DFT results

r2SCAN meta-GGA gives Cr₂IrN (R3m) a principal EFG component Vzz at the N site of -0.29 ×10²¹ V/m², a η of the EFG at N of 0.99, a N quadrupolar coupling magnitude of 0.141 MHz and a highest zero-field quadrupole resonance frequency of the N nuclei of 0.141 MHz.

r2SCAN meta-GGA gives Sc₆Se₅Sn (C2/m) an optical absorption per unit volume of a small spherical particle in water between 400 and 700 nm of 22 μm²/μm³ and an optical absorption per unit volume of a small spherical particle in water between 700 and 1350 nm of 16 μm²/μm³.

r2SCAN meta-GGA predicts that Mg₂Rh₄SnZr (P4/mmm) has a zirconium 4d density of states at the Fermi energy per eV per zirconium atom of 0.26, a rhodium 4d density of states at the Fermi energy per eV per rhodium atom of 0.28, a tin 5s density of states at the Fermi energy per eV per tin atom of 0.023 and a tin 5p density of states at the Fermi energy per eV per tin atom of 0.28.

r2SCAN + spin-orbit coupling predicts that barium arsenide (Ba₃As₂) (I-42d) has a valence-band spin splitting of 0.00 meV and a conduction-band spin splitting of 0.00 meV.

r2SCAN meta-GGA predicts that InY₃ (P6₃/mmc) has an average QTAIM charge of Y of 0.87 e and an average QTAIM charge of In of -2.36 e.

r2SCAN meta-GGA gives OsBe4Si (F-43m) a density of states at the Fermi energy of 0.004 per eV per atom.

r2SCAN meta-GGA gives EuRuRhGe2 (I-4m2) an ε″ (interband, 0.5 eV) of 47, an ε″ (interband, 0.75 eV) of 28, an ε″ (interband, 1 eV) of 18, an ε″ (interband, 1.25 eV) of 19, an ε″ (interband, 1.5 eV) of 19 and an ε″ (interband, 2 eV) of 16.

r2SCAN meta-GGA predicts that Cu₅Se₂Te₂ (C2/m) has a density of states at the Fermi level with spin-orbit coupling of 0.63 per eV per atom.